MoP2 (P-6m2) was studied in PBEsol+DMFT, where its maximum long-time d-shell magnetic moment in the paramagnetic phase equals 0.000 Bohr magnetons and its max. d-shell μ_inst equals 1.723 Bohr magnetons.
TiIrGe (P-6m2) (-0.75% axial strain in the [0001] direction) was studied in PBEsol+DMFT, where its maximum long-time d-shell magnetic moment in the paramagnetic phase equals 0.197 Bohr magnetons, its max. d-shell μ_inst equals 1.615 Bohr magnetons and its m*/m_band equals 1.161.
BaCo2Cu (Cm) was studied in PBEsol+DMFT, where its maximum long-time d-shell magnetic moment in the paramagnetic phase equals 0.860 Bohr magnetons, its max. d-shell μ_inst equals 1.589 Bohr magnetons and its m*/m_band equals 2.652.
Within PBEsol+DMFT, Mn2C (I4/mcm) is found to have a maximum long-time d-shell magnetic moment in the paramagnetic phase of 1.060 Bohr magnetons, a max. d-shell μ_inst of 2.273 Bohr magnetons and a m*/m_band of 2.349.
MnPt (Pmma) was studied in PBEsol+DMFT, where its maximum long-time d-shell magnetic moment in the paramagnetic phase equals 3.710 Bohr magnetons and its max. d-shell μ_inst equals 3.850 Bohr magnetons.
Within PBEsol+DMFT, NiZnSn2O6 (R3) is found to have a maximum long-time d-shell magnetic moment in the paramagnetic phase of 1.879 Bohr magnetons and a max. d-shell μ_inst of 1.913 Bohr magnetons.
Ti3Nb (Cmcm) was studied in PBEsol+DMFT, where its maximum long-time d-shell magnetic moment in the paramagnetic phase equals 0.206 Bohr magnetons, its max. d-shell μ_inst equals 1.773 Bohr magnetons and its m*/m_band equals 1.198.
Within PBEsol+DMFT, Nb3N (R-3c) is found to have a maximum long-time d-shell magnetic moment in the paramagnetic phase of 0.102 Bohr magnetons, a max. d-shell μ_inst of 1.706 Bohr magnetons and a m*/m_band of 1.115.
HfZrTiTe6 (P3m1) was studied in PBEsol+DMFT, where its maximum long-time d-shell magnetic moment in the paramagnetic phase equals 0.123 Bohr magnetons, its max. d-shell μ_inst equals 1.520 Bohr magnetons and its m*/m_band equals 1.086.
Within PBEsol+DMFT, MnCo2Al (Fm-3m) (+2.4% biaxial strain parallel to (111)) is found to have a maximum long-time d-shell magnetic moment in the paramagnetic phase of 3.317 Bohr magnetons and a max. d-shell μ_inst of 3.526 Bohr magnetons.
Within PBEsol+DMFT, Zr2TiPt (P4/mmm) is found to have a maximum long-time d-shell magnetic moment in the paramagnetic phase of 0.272 Bohr magnetons, a max. d-shell μ_inst of 1.675 Bohr magnetons and a m*/m_band of 1.121.
PdF3 (R-3c) (applied [1-100]–[11-20] shear of +5.4%) was studied in PBEsol+DMFT, where its maximum long-time d-shell magnetic moment in the paramagnetic phase equals 0.585 Bohr magnetons, its max. d-shell μ_inst equals 1.236 Bohr magnetons and its m*/m_band equals 2.280.
Mo3C2 (R-3c) was studied in PBEsol+DMFT, where its maximum long-time d-shell magnetic moment in the paramagnetic phase equals 0.114 Bohr magnetons, its max. d-shell μ_inst equals 1.738 Bohr magnetons and its m*/m_band equals 1.106.
Sc3Ru2Al (P4/mmm) was studied in PBEsol+DMFT, where its maximum long-time d-shell magnetic moment in the paramagnetic phase equals 0.000 Bohr magnetons, its max. d-shell μ_inst equals 1.437 Bohr magnetons and its m*/m_band equals 1.048.
Within PBEsol+DMFT, TaNi (P4/mmm) is found to have a maximum long-time d-shell magnetic moment in the paramagnetic phase of 0.087 Bohr magnetons, a max. d-shell μ_inst of 1.058 Bohr magnetons and a m*/m_band of 1.163.
Within PBEsol+DMFT, B2 MnPd (Pm-3m) (remark: not the ground state) is found to have a maximum long-time d-shell magnetic moment in the paramagnetic phase of 3.977 Bohr magnetons and a max. d-shell μ_inst of 4.052 Bohr magnetons.